1. dehydrated a-SiO2 (strained, exposed Si sites, 1.4 free OH nm⁻²), C atom (bonded to 3 H and C; 2.8 Å above the adsorbate-free surface's top heavy atom) of intact adsorbed SiMe3(NEt2), coverage 0.69 per nm²: r2SCAN ΔSCF on r2SCAN+rVV10 geometries (remark: not checked against measurements; one small patch, and a learned potential made the glass; the surface is metastable, as it has a lower form) core-level C 1s binding-energy shift (relative to C bonded to 3 H and C in gaseous SiMe3(NEt2)) 1.17 eV, initial-state part of the C 1s shift (relative to C bonded to 3 H and C in gaseous SiMe3(NEt2)) 1.78 eV, final-state (screening) part of the C 1s shift (relative to C bonded to 3 H and C in gaseous SiMe3(NEt2)) -0.61 eV
2. interstitial O in an Mo(110)-electroded amorphous Al2O3 stack with an areal O excess of 6.2 nm⁻², 3.3 Å inside the electrode from interface 1, 8.9×10¹³ per cm²: PBEsol (remark: one site in one model) net Bader charge of the O atom -1.25 e
3. α-alumina, carbon–gallium complex (C_Al–Ga_Al), charge +1: r2SCAN (remark: such values missed their lab check) O 1s binding energy shift relative to defect-free bulk in the initial-state approximation (single atom 1.1 Å from the defect centre) 2.90 eV, O 1s binding energy shift relative to defect-free bulk in the initial-state approximation (single atom 1.7 Å from the defect centre) -0.54 eV, O 1s binding energy shift relative to defect-free bulk in the initial-state approximation (single atom 2.0 Å from the defect centre) 2.92 eV, O 1s binding energy shift relative to defect-free bulk in the initial-state approximation (single atom 2.1 Å from the defect centre) 0.58 eV, O 1s binding energy shift relative to defect-free bulk in the initial-state approximation (single atom 2.6 Å from the defect centre) -0.86 eV, O 1s binding energy shift from the defect-free crystal in the initial-state approximation, for one atom 2.7 Å from the defect centre (lower value of 2 site types at this distance) 0.56 eV
4. Si(100)-(2×1), with one H on each dimer atom, methylsilane adsorbed, 1.18 nm² cell: r2SCAN+rVV10 (remark: not checked against measurements) molecular adsorption energy (negative if bound) -0.24 eV
5. amorphous InGaZnO4 generated with a cooling rate of 270 K/ps, Zn atom (bonded to 4 O; 3.80 Å from the defect) at interstitial H (charge -1; as a hydroxyl; nearest metals In at 2.6 Å, In at 2.7 Å, Ga at 2.8 Å, In at 2.8 Å and In at 3.0 Å): HSE06 on r2SCAN geometries (remark: such values missed their lab check; a learned potential made the glass; metals trap two of the electrons, and in HSE06 such forms are almost never as stable as charge +1; includes a lasting rearrangement of the glass) ⁶⁷Zn quadrupolar coupling constant C_Q 22.4 MHz
6. monoclinic hafnium oxide (P21/c), copper-on-hafnium substitution, charge -3: r2SCAN (remark: such values missed their lab check) initial-state ΔE_B(O 1s) w.r.t. perfect crystal (avg. of 2 atoms at r = 3.1 Å from defect center, higher-valued of 2 site types at this r) -0.51 eV
7. β-Si3N4 (P63/m), Ti on Si's site next to interstitial H, charge -2, spin 1/2, about Cs symmetry, nucleus: N with 2 Si at 1.67 Å and 1 Ti at 1.93 Å, 1.93 Å from the atom with the most spin: HSE06 ¹⁴N HFC principal value A_ii (lowest in magnitude) -2.94 MHz, intermediate-magnitude principal value of the ¹⁴N hyperfine tensor -3.37 MHz, largest-magnitude principal value of the ¹⁴N hyperfine tensor -4.17 MHz, part of the ¹⁴N hyperfine constant a_iso due to core-electron spin polarization 0.85 MHz
8. gaseous RuF2(OH), name: difluoro(hydroxo)ruthenium: ωB97M-V//ωB97X-D3(BJ) change in cation energy upon geometry optimization from the neutral structure -0.68 eV
9. polar o-phase (Pca21) ZrO2 (001) film with 6 layers of metal ions and vacuum on both sides, polar axis c, in-plane lattice relaxed, with areas as cut, bare, faces named by its polarization as cut: r2SCAN+rVV10 (remark: not checked against measurements; the film left that phase as it relaxed, and what it became depends on the search) surface excess energy per unit area relative to the parent crystal, averaged over both sides 1.221 J/m2, relative energy ΔE referenced to monoclinic P21/c bulk 373.9 meV per cation, vacuum level offset ΔE_vac (positive polar face minus negative polar face) 0.01 eV
10. Ir(111) slab with a p(2×2) array of O adatoms in threefold fcc positions (¼ monolayer), Cl atom (bonded to Si, and to Ir of the surface) of intact adsorbed Si2Cl6, coverage 0.98 per nm²: RPBE ΔSCF on r2SCAN+rVV10 geometries (remark: not checked against measurements; at best metastable, as a reacted form is lower) Cl 2p3/2 binding energy shift relative to Cl bonded to Si in gas-phase Si2Cl6 (work function of the adsorbate-free surface added) -1.28 eV
11. Ru(0001) (clean surface), isopropoxodimethylaluminium adsorbed on a full inhibitor layer of (dimethylamino)trimethylsilane (bound by SiMe3(NMe2) → SiC5H14N* + ½ H2; 1.9 per nm²), 1.57 nm² cell: transition-state theory on r2SCAN+rVV10 (remark: not checked against measurements; the inhibitors move aside, over an unknown barrier; with estimated vibrations) molecular desorption activation energy from the local Arrhenius slope at 250 °C 1.11 eV, log₁₀ of the Arrhenius prefactor for desorption of the intact molecule, in s⁻¹, at 250 °C 19.6, common logarithm of k_des in s⁻¹ for the molecularly adsorbed species leaving intact at 150 °C 6.4, common logarithm of k_des in s⁻¹ for the molecularly adsorbed species leaving intact at 250 °C 9.0, common logarithm of k_des in s⁻¹ for the molecularly adsorbed species leaving intact at 350 °C 10.7
12. Pt on Se's site in free-standing monolayer 2H-WSe2: dielectric-dependent range-separated hybrid r2SCAN (remark: such values missed their lab check) (0/−1) acceptor level above the valence band 2.26 eV, (0/−1) acceptor level below the conduction band 0.31 eV, CTL (0/-1) w.r.t. vacuum -3.50 eV
13. non-crystalline Ga2O3, Ga atom (bonded to 4 O at 1.81 to 1.90 Å) (the lower in coupling of 2 such), defect-free, quenched sample 1: r2SCAN (remark: such values missed their lab check; a learned potential made the glass) ⁷¹Ga quadrupolar coupling constant C_Q -22.3 MHz, quadrupole asymmetry parameter η 0.57
14. the reaction CH3NCH2* → CH3NCH* + H* on Mo/Si-terminated tetragonal MoSi2(110): rev-vdW-DF2 (remark: not checked against measurements) surface reaction energy ΔE, each adsorbate in its own cell -0.08 eV
15. carbon–potassium neutral-atom pair in isolation, lowest electronic state found, relative to the separate atoms: scalar-relativistic Hartree-Fock (remark: not checked against measurements) interaction energy at a separation of 1.4 Å 7.667 eV, interaction energy at a separation of 1.5 Å 5.936 eV, interaction energy at a separation of 1.6 Å 4.584 eV, interaction energy at a separation of 1.8 Å 1.886 eV, interaction energy at a separation of 2 Å 0.010 eV, interaction energy at a separation of 2.2 Å -0.961 eV
16. tetragonal (P42/nmc) ZrO2 co-doped with 12.5 at.% La and 12.5 at.% Ta (cation basis), stress-free, one quasi-random Zr24La4Ta4O64 cell: HSE06 (remark: the same calculation in r2SCAN+rVV10 missed its lab check; the tetragonal cell is distorted, and is tetragonal only on average) ε_r^S (static, mean) 32.1, ε_min^S (static, smallest principal value) 21.3, middle principal static relative permittivity at fixed strain 35.6, largest principal static relative permittivity ε^S 39.5
17. Mo(110), with half a layer of O in threefold hollows (2×1), C atom (bonded to 3 H and C) of intact adsorbed BuOH, coverage 0.89 per nm²: r2SCAN ΔSCF on r2SCAN+rVV10 geometries (remark: its lab check passed, but had no case like this; the hole is probably overscreened in this small cell) C 1s core-level binding energy relative to E_F (calibrated against one experimental peak) 285.04 eV
18. CH2NH(ads) → CHNH(ads) + H(ads) on NiSi(111) with mixed Ni/Si termination: RPBE//rev-vdW-DF2 (remark: not checked against measurements) surface reaction energy ΔE, each adsorbate in its own cell 0.25 eV
19. oxidation of the Ga–As bond in GaAs (modeled as the cluster Ga(OH)2(H2O)-AsH2) by H2O2 together with H3O⁺ in water, 3 further explicit waters, etchant at 1 mol/L, its parts already together, an alternative to the lowest path found, one-step oxidation: ωB97M-V/C-PCM//B3LYP-D4 (remark: this method missed its lab check; a closed shell was kept, though an open one is lower; probably too high, as this functional overestimates saddles with a long O-O bond; the metal has fewer neighbors than in many solids, so may react far more easily than its film; the metal may hold too few waters; ωB97M-V's barriers on metals are below measured ones) effective activation Gibbs energy at 25 °C (maximum rise above the lowest preceding minimum, reactants included) 132.6 kJ mol⁻¹
20. AlIr (Pm-3m), free-standing 0.96 nm diameter [100] nanowire, 16 atoms per repeat, as Al8Ir8: PBEsol on rescaled r2SCAN geometries (remark: not checked against measurements) excess energy with respect to bulk at 0 K 0.912 eV atom⁻¹, surface excess energy based on nominal area at 0 K 2.61 J/m2
21. bixbyite-type In2O3(111) prehydroxylated with 3.4 OH/nm² in bridge sites, after uptake of 1.1 HF/nm², 1.78 nm² cell: r2SCAN+rVV10 (remark: a rebuilt layer, which a real surface needn't reach) surface-modification-induced change in vacuum level relative to the electrostatic potential at the slab center 0.63 eV